Zn$_2$Cd$_2$S$_2$SeTe (space group P-4), superlattice period 2 + 2 / revTPSS (remark: doubtful: it includes the strain energy of another functional's geometry) / enthalpy of formation: -0.5 eV/atom
TiCoRhSi (space group Cmme), 1 + 1 superlattice / vdW-DF-cx (remark: doubtful: it includes the strain energy of another functional's geometry) / enthalpy of formation: -0.8 eV/atom